Simulation summary

gaseous SiHF3 (partial pressure 10 Pa in 100 Pa of N2) was studied in unimolecular rate theory on CCSD(T)//PBE0-D3(BJ) (remark: the same calculation in ωB97M-V missed its lab check on main-group rates), where its log10 of the total unimolecular decomposition rate constant in s⁻¹ at 100 °C, one-step channels equals -38.6, its log10 of the total unimolecular decomposition rate constant in s⁻¹ at 200 °C, one-step channels equals -27.4, its log10 of the total unimolecular decomposition rate constant in s⁻¹ at 300 °C, one-step channels equals -20.2 and its log10 of the total unimolecular decomposition rate constant in s⁻¹ at 400 °C, one-step channels equals -15.1.